{"formula": "amorphous InGaZnO4 of low density (5.24 g/cm³)", "case": "O atom (neighbours Ga at 1.96 Å (which has 5 O), Zn at 2.00 Å (4 O), In at 2.03 Å (5 O)), defect-free, quenched sample 2, 1 eV broadening, energy scale calibrated to ZnO's measured peak", "xc": "r2SCAN with half a core hole", "remark": "such values missed their lab check; a learned potential made the glass", "O K-edge absorption onset at a cross section of 0.25 Mb [eV]": 530.64, "O K-edge XAS intensity-weighted average energy (IWAE, 528–548 eV) [eV]": 538.92, "energy of the 1st of 3 peaks in the oxygen K-edge X-ray absorption spectrum [eV]": 534.5, "O K-edge NEXAFS peak energy (2nd peak out of 3) [eV]": 539.9, "O K-edge absorption peak energy (3rd of 3 peaks) [eV]": 541.4}